Formula  Theory  Remark  Result
dissociation of adsorbed RuOF₂ into adsorbed RuF₂ and O on Ru(0001)  harmonic transition-state theory on r²SCAN+rVV10//rev-vdW-DF2  the same calculation in rev-vdW-DF2 missed its lab check on barriers; may be bound too weakly, as this method favours another spin; further bonds break past the saddle  log10 of the forward rate constant in s⁻¹ (200 °C) 9.4; log10 of the forward rate constant in s⁻¹ (300 °C) 10.1; log10 of the forward rate constant in s⁻¹ (400 °C) 10.5; log10 of the backward rate constant in s⁻¹ (300 °C, per site at unit coverages) 4.2; log10 of the reaction probability per collision from the gas (300 °C) 0.0
dissociation of adsorbed MoH(CO)₃ into adsorbed Mo(CO)₃ and H on Mo(110)  harmonic transition-state theory on RPBE//rev-vdW-DF2  -  log10 of the forward rate constant in s⁻¹ (200 °C) 10.5; log10 of the forward rate constant in s⁻¹ (300 °C) 11.0; log10 of the forward rate constant in s⁻¹ (400 °C) 11.4; log10 of the backward rate constant in s⁻¹ (300 °C, per site at unit coverages) 6.5